Simulation summary

Within DFT (r2SCAN), Na3Nb2O4 in R-3m is found to have a V/N of 13 Å³/atom.
V5F12 in P2 (transition: Curie) was studied in r2SCAN+U fit to orders, where its magnon bandwidth W from a fit to the energies of magnetic configurations equals 120 meV.
Within PBEsol+DMFT at 600 K with a fixed double counting, paramagnetic, full-Heusler Fe2TiSn (double counting: fixed, kelvin: 600) is found to have a DMFT-calculated electronic gap of the paramagnet of 0.0 eV, a DMFT quasiparticle mass enhancement m*/mb of 1.7, a coefficient of the T-linear electronic heat capacity per formula unit in DMFT of 2.2 mJ/(mol K²), a maximum persistent local moment μ_loc (one Cartesian component, paramagnetic DMFT) of 0.3 Bohr magnetons and a largest DMFT instantaneous on-site magnetic moment (z component) of 1.75 Bohr magnetons.
Li6SrON2 in R3m was studied in an optimally tuned hybrid with spin-orbit coupling, where its calculated band gap Eg equals 3.2 eV.